Formula & Symmetry & Method & Energy at which direct absorption first reaches 1 per micrometre [eV] & Calculated absorption edge offset above E$_g$ [eV] & Energy at which direct absorption first reaches 10 per micrometre [eV] & α$_{dir}$(589 nm) [per μm] & Ideal solar cell efficiency for a 0.5 μm thick absorber with direct absorption only [%] \\
\hline
dehydrated K-natrolite (K$_2$Al$_2$Si$_3$O$_{10}$) & - & r2SCAN shifted to the HSE06 gap & 7.34 & 0.80 & 8.26 & 0.00 & 0.0 \\
LiPbBrF$_2$ & Cmcm, no. 63 & r2SCAN shifted to the HSE06 gap+SOC & 4.52 & 0.29 & 4.61 & 0.00 & 0.0 \\